KH2N [P2_12_12], (0 1 0) face, film thickness 10.5 Å; TASK; ionization energy: 2.90 eV
Sc2CrF8 [C2/m], (110) surface, 5.1 Å film; HSE06; surface energy: 0.48 J/m²
Sr2Au3Al4Sb [P-4m2], Zn substituting for Au (4-fold site), 1 in 12; LDA; density of states within about 0.4 eV of the Fermi level: 0.418 states/eV per atom
EuI2 [Pnma], (1 0 0) face, film thickness 12.1 Å; HISS; electron affinity: 2.45 eV
SrRuGa [P4/nmm], (1 0 1) face, film thickness 11.3 Å; HSE06; density of states within about 0.2 eV of the Fermi level: 0.326 states/eV per atom
cristobalite-type PNO [I2_12_12_1], V_N[0] center, 48-atom simulation cell; HSE06; mean outward shift of the defect site's first shell of neighbours: -0.018 Å; largest shift of a host atom: 0.094 Å
TlFeBr4 [Pnna], (0 0 1) face, film thickness 15.2 Å; HSE06 (remark: not the ground state); mean distance to the nearest neighbour: 2.517 Å; distance between the film's outermost nuclei: 14.66 Å; shortest distance between two atoms: 2.337 Å
Nb6Mo5Mn [Immm]; SevenNet-l3i5 (machine-learned potential); lowest optical phonon at the zone centre (negative if imaginary): 82.13 cm⁻¹
wolframite-type MgMoO4 [P2/c], Ir_Mg center, site fraction 1/4; LDA (remark: doubtful); net spin moment of the cell: 0.302 μB; largest spin moment on one atom: 0.056 μB
Mg2PtAg3O6, (010)-oriented film, ~14 Å thick ({11-20} of the parent hexagonal lattice), outermost Mg replaced by Sr; r²SCAN; work function: 3.05 eV
MnAl5 [P-62m], V_Mn[0] center, 36-atom simulation cell; PBEsol+DMFT; largest lasting moment of a d shell in the paramagnet: 0.659 μB; largest instantaneous moment of a d shell: 2.167 μB
Ta7Se12 [C2/m], P_Se center (site 2 of 4), site fraction 1/24; PET-OMAD-S (machine-learned potential) (remark: doubtful: it includes the strain energy of another functional's geometry); substitution energy: 0.45 eV